tetragonal InGa4As2Sb3 (space group I-4m2, No. 119), tin substitutional on antimony (next to 4 Ga), 1 out of 15 by r²SCAN => substitution energy E_sub 0.92 eV
Zr3AlC2 MAX phase (space group P63/mmc, No. 194), calcium substitutional on zirconium (6-fold site), 1 out of 18 by HSE => substitution energy E_sub 4.04 eV
L12 TaRh3 (space group Pm-3m), Sn substituting for Ta, 1 in 8 by GGA-PBEsol => substitution energy E_sub 1.19 eV
Tl2ZrBr6 (space group R-3), In substituting for Tl, 1 in 8 by r²SCAN+rVV10 => substitution energy E_sub 0.45 eV
orthorhombic CaSn3S4 (space group Cmmm, No. 65), bromine substitutional on sulfur (next to 2 Ca and 4 Sn), 1 out of 16 by r²SCAN (remark: doubtful: the cells may differ in a second way, such as a distortion that only some of them made, so their differences needn't come from the stated change) => substitution energy E_sub 0.57 eV
Mg2C (space group Fm-3m), Mn substituting for Mg, 1 in 32 by PET-OMat-S (machine-learned potential) => substitution energy E_sub 0.79 eV
Mo, titanium substitutional, 1 out of 32 by LDA (remark: doubtful: it includes the strain energy of another functional's geometry) => substitution energy E_sub -1.04 eV
triclinic Sn2GeSi2 (space group P1, No. 1), phosphorus substitutional on tin (site 2 of 4), 1 out of 12 by MS1 (remark: doubtful: it includes the strain energy of another functional's geometry) => substitution energy E_sub 0.40 eV